## Pd2Ag2Al (001) surface [I4/mmm]
DFT-PBEsol results
γ_surf: 1.1 J/m2